dissociation of adsorbed CH3CH2CH3 into adsorbed CH3CH2CH2 and H on the Al/Ni-terminated NiAl(110) surface by RPBE//rev-vdW-DF2 (remark: not checked against measurements) → reaction energy (each species adsorbed separately) 1.05 eV
elementary step Ir(CH2CHCH2)3* + O* → Ir(CH2CHCH2)2* + CH2CH(CH2)O* on Ir(111) by r2SCAN+rVV10//rev-vdW-DF2 (remark: this method puts whole depositions too far uphill) → reaction energy (each species adsorbed separately) -3.05 eV
non-crystalline Si3N4 with 4.3 surface NH2 and 4.3 surface NH per square nanometer, reaction [C5H8O2]H* + RuO4 → [C5H8O2]ORuO2(OH)* at a full inhibitor layer of pivalic acid (bound by tBuCOOH + NH2* → C5H9O2* + NH3; 3.4 per nm²), less one molecule per cell,, 1.16 nm² of surface per supercell by HSE06-D3(BJ)//r2SCAN+rVV10 (remark: not checked against measurements; its edge-sharing tetrahedra may be unusually reactive; one patch of a glass that a learned potential made; the slab has a lower form) → reaction energy (from the separated reactants to the adsorbed products) -2.09 eV
SiF3I(ads) → SiF3(ads) + I(ads) on Si-terminated PtSi(011) (axes b < a < c) by RPBE//rev-vdW-DF2 (remark: not checked against measurements) → reaction energy (each species adsorbed separately) -1.44 eV
the reaction BH2Cl* → BHCl* + H* on Ni(111) by r2SCAN+rVV10//rev-vdW-DF2 (remark: not checked against measurements) → reaction energy (each species adsorbed separately) -0.02 eV
the reaction H2* → 2 H* on Co(0001) by RPBE//rev-vdW-DF2 (remark: not checked against measurements) → reaction energy (each species adsorbed separately) -0.78 eV
0.50 ML O/Mo(110) in the (2×1) phase (3-fold hollow sites), reaction aniline → NHPh* + H* (by N-H scission, on the surface's metal atoms), 1.12 nm² of surface per supercell by r2SCAN+rVV10 (remark: not checked against measurements) → reaction energy (from the separated reactants to the adsorbed products) -1.77 eV
Si0.5Ge0.5(100)-(2×1), with one H on each dimer atom, etch step (*Ge)2(*SiH)GeH + H(g) → (*Ge)(*SiH)GeH2 + *Ge• (H• breaking the Ge-Ge back bond), 1.22 nm² cell by r2SCAN+rVV10 (remark: not checked against measurements; one random arrangement of the alloy) → reaction energy (from the separated reactants to the product) -1.07 eV